r2SCAN meta-GGA run on UPtAl in P-62m finished: volume per atom = 19.9 Å^3/atom